Computed values

Task: estimate the LAK result for trigonal ScIn2Al3N6 [#157] (remark: doubtful: it includes the strain energy of another functional's geometry).
Answer: formation energy referenced to the P3m1 phases of InAlN2 and ScAlN2 -3.122 meV atom⁻¹